Computed values

- LuSc2V3Ge3 (Immm): r2SCAN meta-GGA magnetization M 0.0 Bohr magnetons per atom